formula & space group & case & method & remark & result \\
\hline
Ta occupying a Si site at the coincidence-site-lattice Σ5 (310)[001] symmetric tilt boundary in fluorite NiSi$_{2}$ & - & one impurity atom per 0.92 nm² & RPBE & not checked against measurements; may depend strongly on the coverage; the fracture surfaces are metastable; the cut leaves faces that lie above the crystal's plain ones & ΔW$_{sep}$ per solute atom (Rice-Wang), solute at the most stable site of either fracture surface, negative for embrittlement 0.96 eV \\
aqueous reaction S(O)2(OH)(OOH) + H16Si10 (SMILES [SiH2]1[SiH]2[SiH2][SiH]3[SiH2][SiH]1[SiH2][SiH]([SiH2]2)[SiH2]3) → H16OSi10 (SMILES O1[SiH2][SiH]2[SiH2][SiH]3[SiH2][SiH]1[SiH2][SiH]([SiH2]2)[SiH2]3) + H2SO4 & - & 1 molar in pure water, molecules treated as undissociated, explicit solvent omitted & PBE0-D3(BJ)/SMD//B3LYP-D4 & checked against only a few measurements & ΔG of reaction (25 °C) -460.4 kJ mol⁻¹ \\
a-InGaZnO (In:Ga:Zn = 2:1:3) & - & In atom (with a share of the trapped electrons; neighbours O at 2.06, 2.09, 2.14 and 2.24 Å; nearest metal Zn at 3.13 Å; 2.09 Å from the defect) at an O vacancy (charge 0; the missing O was bonded to 3 In and 1 Zn; nearest metals Zn at 1.9 Å, In at 1.9 Å, In at 2.1 Å, In at 2.3 Å and Ga at 3.3 Å) & LAK ΔSCF on r2SCAN geometries & not checked against measurements; a learned potential made the glass & In 3d core-level shift (CLS) from the mean In binding energy in the pristine film -0.10 eV \\
gas-phase ligand exchange CoCp2 + Al(CH3)3 → Co(CH3)Cp + Al(CH3)2Cp & - & - & r2SCAN-D4//ωB97X-D3(BJ) & not checked against measurements; spin-contaminated & doublet-path TS enthalpy at 298 K, elementary step 1 of 2, from separated reactants 64.1 kJ mol⁻¹ \\
a-InGaZnO (In:Ga:Zn = 3:1:2) & - & O atom (bonded to 1 In and 2 Ga; 3.45 Å from the defect) at interstitial H (charge -1; as a hydroxyl; nearest metals Ga at 2.3 Å, In at 2.6 Å, In at 2.8 Å, In at 2.8 Å and Ga at 3.0 Å) & HSE06 on r2SCAN geometries & such values missed their lab check; a learned potential made the glass; it may ionize in a larger cell; metals trap two of the electrons, and in HSE06 such forms are almost never as stable as charge +1 & oxygen-17 quadrupolar coupling C_Q 5.42 MHz \\
InGaZnO$_{4}$ (amorphous, quench rate = 3 K/ps) & - & Ga atom (bonded to 4 O; 3.92 Å from the defect) at an O vacancy holding two H (charge +2; as one H on metal and a hydroxyl; the missing O was bonded to 2 In and 2 Zn; nearest metals In at 2.1 Å, In at 2.1 Å, Zn at 2.2 Å, Zn at 2.5 Å and Ga at 3.4 Å) & HSE06 on r2SCAN geometries & such values missed their lab check; a learned potential made the glass & NQCC C_Q for Ga-71 -15.1 MHz \\
OH- and H-passivated Si(100)-2×1 with one of each per dimer, lined up on opposite sides of the dimer row & - & reaction O-H* + ZrCp(NMe2)3 → O-Zr(C5H5)(NMe2)2* + HNMe2 (first ligand exchange), A$_{cell}$ = 1.18 nm² & r2SCAN+rVV10 & the saddle may be that of another motion & zero-point correction to the activation barrier (from an intermediate) 0.01 eV; zero-point energy of the transition state relative to that of the isolated reactants 0.09 eV \\
amorphous Ga-Zn oxide (Ga:Zn = 2:1) & - & Ga atom (bonded to 4 O at 1.81 to 1.87 Å), defect-free, quenched sample 8 & HSE06 on r2SCAN geometries & such values missed their lab check; a learned potential made the glass; the sign means little, as η is near 1 & NQCC C_Q for Ga-71 12.1 MHz \\
ruthenium monosilicide & No. 221 & tensile axis ∥ [210], all other σ$_{ij}$ = 0 & r²SCAN & this method missed its lab check; in r2SCAN an instability sets in before the peak & ideal tensile strength σ$_{ideal}$ at the first Cauchy stress maximum 29.5 GPa; ratio of theoretical strength to Young's modulus (σ$_{th}$/E) 0.100 \\
SiMe4 adsorbed on fluorinated rutile SnO2(110), with 4.7 terminal F and 4.7 bridging F per nm² & - & adsorbed without dissociation, 0.78/nm² & r2SCAN+rVV10 & the gap nearly closes, so it's sensitive to the cell and method; at best metastable, as a reacted form is lower in r2SCAN+rVV10 & E$_{def}$,surf 0.01 eV; adsorbate distortion energy 0.02 eV; interaction energy between the distorted adsorbate and distorted surface -0.54 eV; non-local dispersion part of the adsorption energy -0.31 eV \\
CdI2-type hafnium(IV) sulfide & - & Pb atom occupying a Hf lattice site & r2SCAN+rVV10 with HSE06 band edges & spin-orbit coupling matters here, and is left out; a lower state may be missing; a charge may not be stable & (0/-) acceptor level above the valence band 0.80 eV; (0/-) acceptor level below the conduction band 1.06 eV \\
niobium trialuminide & No. 139 & D022 structure, [111] tensile loading, all other stress components relaxed to zero & r²SCAN & - & Nb-Al bond length (most elongated bond of this type) under a tensile strain of 12.5% 3.163 Å \\
second transition state in the aqueous cleavage of the Ge-Ge bond of Ge(GeH3)(OH)2-GeH3 (a cluster model of germanium) by F⁻ & - & 2 further explicit waters, etchant at 1 mol/L, associative path; at this point: Ge-Ge breaks & ωB97M-V/SMD//B3LYP-D4 & - & Ge(central)–Ge(leaving) Wiberg index 0.10; IAO charge on the central Ge atom 1.35 e; q$_{IAO}$(leaving Ge) -0.39 e \\
platinum monosilicide & No. 62 & structure type MnP, b < a < c, shear plane (010), shear direction [100], all other σ$_{ij}$ = 0 & r²SCAN & in r2SCAN the structure is unstable, or nearly so, even before it's strained & true (Cauchy) shear stress when sheared by 21% 5.69 GPa; true (Cauchy) shear stress when sheared by 24.5% 6.18 GPa; true (Cauchy) shear stress when sheared by 28% 6.61 GPa; true (Cauchy) shear stress when sheared by 29.8% 6.64 GPa \\
gas-phase reaction RuHF$_{4}$ + H$_{2}$ → RuH$_{2}$F$_{3}$ + HF & - & - & ωB97X-D3(BJ) & - & transition-state entropy at 298 K and 1 bar (relative to the separated reactants, quartet path, step 1 of 2) -92.3 J/(mol K); zero-point contribution to the transition-state enthalpy (relative to the separated reactants, quartet path, step 1 of 2) -6.4 kJ/mol \\
amorphous In-Ga-Zn oxide (In:Ga:Zn = 2:3:1) & - & O atom (bonded to 1 In, 1 Ga and 2 Zn; 2.53 Å from the defect) at interstitial H (charge -1; as H on metal; nearest metals In at 1.8 Å, Zn at 1.9 Å, Ga at 2.3 Å, In at 2.6 Å and In at 3.5 Å) & LAK on r2SCAN geometries & such values missed their lab check; a learned potential made the glass; usually not the lowest form at this charge; includes a lasting rearrangement of the glass & oxygen-17 quadrupolar coupling C_Q -2.78 MHz \\
clean Ru(0001) & - & band of the skeletal bend at C bonded to Ni, O and Ru (mixed with the skeletal bend at Ni bonded to three C and three Ru; skeletal bend at Ru bonded to C, Ni and 9 Ru; the higher in wavenumber of 2 such; 2 modes per cell) at the reacting site after the step Ni(CO)4 → Ni(CO)3* + CO*, 1.0 nm² per periodic cell & r2SCAN+rVV10 & not checked against measurements; the product may have lower forms & infrared intensity per cell for polarization perpendicular to the surface 0.2 km/mol \\
wurtzite AlN & P63mc & C on N's site, charge +5, C relaxed off the site, like an interstitial beside a vacancy, no free-carrier scattering, 1e20 defects/cm³, averaged over directions & HSE06 (partly with r2SCAN force constants) + T-matrix and Boltzmann transport & the same calculation in r2SCAN missed its lab check on dopants that give free carriers; the defect's scattering is probably a little low; the force constants are rough & κ$_{lat}$(200 K) 134 W/m-K; κ$_{lat}$(400 K) 78.1 W/m-K; κ$_{lat}$(600 K) 59.1 W/m-K \\
the reaction MoO2Br2* → MoO2Br* + Br* on Mo/Si-terminated tetragonal MoSi2(110) & - & - & rev-vdW-DF2 & this method puts whole depositions too far uphill & ΔE of reaction with adsorbates at infinite separation 0.05 eV \\
NH2NH adsorbed on Mo(321) precovered with 5.4 I per nm² & - & 1.11 nm² cell & rev-vdW-DF2 & this method missed its lab check on clean surfaces; the layer rearranges into a higher form than its reference, and a lower one may exist & formation energy ΔE$_{f}$ with respect to gaseous NH$_{3}$ and H$_{2}$ 0.54 eV; shift in adsorption energy vs. the clean surface (positive if weaker) 0.89 eV \\
cobalt metal & No. 225 & interstitial O paired with Ti substituting for Co, 108-site cell, d$_{pair}$ = 1.83 Å, 3 host neighbors in common, CN(O–Co) = 3 & r²SCAN & - & change in relaxation volume upon pair formation 1.1 Å3; max. displacement of a matrix atom 0.36 Å; q$_{Bader}$(Ti) 1.46 e; minimum Ti-Co distance 2.52 Å; displacement of Ti from the ideal lattice site 0.05 Å; q$_{Bader}$(O) -1.10 e \\
clean p(2×2)-reconstructed Si$_{0.5}$Ge$_{0.5}$(100) surface with asymmetric dimers & - & surface Si atom (bonded to 3 Ge, and to O of the adsorbate; 0.6 Å below the adsorbate-free surface's top heavy atom) beside intact adsorbed CO2, surface coverage 0.82 nm⁻² & HSE06 ΔSCF on r2SCAN+rVV10 geometries & one random arrangement of the alloy & Si 2p3/2 binding energy (referenced to the vacuum level of the adsorbate-free surface, calibrated to one measured line) 104.69 eV; ΔBE(Si 2p3/2) vs. the substrate peak 0.46 eV \\
2H-moly disulfide & No. 194 & Cl-C pair (Cl$_\text{S}$–C$_\text{S}$), 2H polytype, at the measured lattice, charge 0, C3v symmetry, local vibrational mode: the 2nd highest of 2 & r²SCAN & - & wave number within the harmonic approximation 594 cm⁻¹; harmonic frequency with ¹³C substituted for ¹²C at the defect C atom 573 cm⁻¹ \\
hydroxylated α-Al$_{2}$O$_{3}$(0001) with a bridging OH density of 15.3 nm⁻² & - & band of the C-O stretch of CO bonded to Ru (the lower in wavenumber of 2 such; one mode per cell) at the reacting site after the step Ru(chd)(CO)3 → Ru(chd)(CO)2* + CO (chd = 1,3-cyclohexadiene), 1.4 nm² per periodic cell & r2SCAN+rVV10 & not checked against measurements; the product may have lower forms & infrared intensity per cell for polarization perpendicular to the surface 9.7 km/mol \\